DFT results

According to optPBE-vdW, the (112̄0) face of rhombohedral RuTlF₆ (ruthenium thallium fluoride) (#166) (7.7 Å film) has an electron affinity χ of 7.0 eV.

According to PBEsol+D3(BJ), the rhombohedral CaINSr(112̄0) surface (#166) (5.8 Å film) has an electron affinity χ of 2.0 eV.

According to PBEsol, the (010) surface of Pb2SeTe (C2/m) (4.4 Å film) has an electron affinity χ of 3.5 eV.

According to MVS, the (112̄0) face of rhombohedral CaHgBr₂ (calcium mercury bromide) (#166) (6.2 Å film) has an electron affinity χ of 1.8 eV.

At the PBEsol level, the orthorhombic Al₅As₃Sb₂(0 1 0) surface (#44) (10.4 Å film) shows an electron affinity χ of 4.6 eV.

According to PBEsol+D3, the monoclinic F₂O₃Sr₄(1 1 0) surface (#12) (10.2 Å film) has an electron affinity χ of 0.7 eV.

At the r2SCAN level, the (1 0 0) face of tetragonal YAuO (yttrium gold oxide) (#129) (9.5 Å film) shows an electron affinity χ of 3.4 eV.

According to vdW-DF-C09, the (100) surface of SrZnAsF (P4/nmm) (8.1 Å film) has an electron affinity χ of 2.3 eV.

According to HSE12, a (100) film of Rb2NaMnF6 (about 12 Å thick, with Cl for the outermost F) has an electron affinity χ of 4.3 eV.

According to r2SCAN, the (11-20) surface of BaZrO3 (R-3c) (8.9 Å film) has an electron affinity χ of 2.0 eV.

According to HSEsol+SOC, the (101̄1) face of trigonal BaAl₂Ti₂O₈ (barium aluminum titanium oxide) (#147) (4.1 Å film) has an electron affinity χ of 2.0 eV.

According to LDA, an atomically thin sheet of orthorhombic SSe₃Zr₂ (#31) (2 layers) (remark: doubtful) has an electron affinity χ of 5.5 eV.

According to LDA, the (010) surface of Pb6Se5Te (C2/m) (13.1 Å film) has an electron affinity χ of 3.9 eV.

At the r2SCAN+rVV10 level, an atomically thin sheet of orthorhombic BrIS₂Sc₂ (#25) (2 layers) (remark: doubtful) shows an electron affinity χ of 4.3 eV.

At the HSE12s level, an atomically thin sheet of rhombohedral GeSnTe₂ (#160) (1 layer) (remark: doubtful) shows an electron affinity χ of 4.4 eV.

According to optB86b-vdW, the trigonal CdCl₆KSb(112̄0) surface (#149) (13.7 Å film) has an electron affinity χ of 3.5 eV.

According to HSE06@PBE, the rhombohedral GeSeSnTe(112̄0) surface (#160) (6.3 Å film) has an electron affinity χ of 4.0 eV.

At the PBEsol level, the wurtzite BrLi(101̄0) surface (3.6 Å film) shows an electron affinity χ of 1.9 eV.

At the PBEsol level, the (001) surface of CsLiI2 (P4/nmm) (10.5 Å film) shows an electron affinity χ of 1.8 eV.

At the HISS level, the (010) surface of KNaPdS2 (Cmc21) (16.5 Å film) shows an electron affinity χ of 2.8 eV.

At the HSE06 level, the (101̄0) face of hexagonal LaInO₃ (lanthanum indium oxide) (#194) (13.2 Å film) shows an electron affinity χ of 2.8 eV.

According to MS2, the (0 1 0) face of orthorhombic RbBeCl₃ (rubidium beryllium chloride) (#36) (13.7 Å film) has an electron affinity χ of 1.2 eV.

According to r2SCAN+D3(BJ), the orthorhombic CGeSi₂(1 1 0) surface (#42) (13.0 Å film) has an electron affinity χ of 4.5 eV.

According to PBEsol, the (0 0 1) face of tetragonal Cu₄ZrS₄ (copper zirconium sulfide) (#121) (16.0 Å film) has an electron affinity χ of 4.6 eV.